Calculated properties

[HSE] tetragonal Li2AcBS4 (100) (I-42m), 9.5 Å film: specific surface energy = 0.70 J/m2
[r2SCAN+D3(BJ)-ATM] triclinic RbCN5O2 (P1), substitutional Ba impurity at the Rb site (Ba_Rb), 1 in 4: net μ_spin per cell = 1 μB, highest spin moment of any atom = 0.187 μB
[GAM] SrB2C2 (I4/mcm), (100) surface, 10.8 Å film: specific surface energy = 1.46 J/m2
[HSE] trigonal LiCrSe2 (11-20) (P-3m1), 10.9 Å film: ionisation energy = 5.75 eV
[AM05] cubic YbCu4In (F-43m), neutral vacant Yb site (Va_Yb), 24-atom cell, from the pure elements (remark: doubtful: it includes the strain energy of another functional's geometry): defect formation energy = 3.07 eV
[r²SCAN] trigonal Hf2Ni3CuAl2 (P3m1), substitutional Fe impurity at the Ni site (Fe_Ni) (next to 3 Al, 1 Cu, 4 Hf and 3 Ni), 16.7% Fe: a-axis length = 4.078 Å, lattice constant c = 8.001 Å, average bond length at the dopant site (11 nearest neighbors) = 2.626 Å, relative change in mean atomic volume = 0.033 %
[HISS+SOC] monoclinic Cs2Li3Br5 (010) (C2/m), 8.7 Å film: calculated band gap = 5.74 eV
[HSE] tetragonal Pt6AgSn (P4/mmm), substitutional Li impurity at the Ag site (Li_Ag), 1 in 4: density of electronic states g(E) within roughly 0.4 eV on either side of the Fermi level = 0.637 states/eV per atom